1. Pt2CuAl (I-4m2, No. 119): r²SCAN mean atomic volume 14.0 A^3/atom
2. zinc-blende Si0.5Ge0.5, -1.6% biaxial strain in the (001) plane: B3LYP calculated VBM–CBM gap 1.61 eV [experiment: Si0.5Ge0.5 (alloy, amorphous): optical gap = 1.45 eV (film, hydrogenated a-Si,Ge:H, about 50 at.% Ge, glow discharge, Tauc plot)]
3. 3R-CaSi2 (R-3m, No. 166), -1.2% uniaxial strain along [1-100]: PET-OMat-S (machine-learned potential) strain energy 1.049 meV/atom, longitudinal stress in uniaxial tension (+) or compression (−) -1.311 GPa
4. TaNbRu2 (P4/mmm): LDA ΔHf -0.26 eV per atom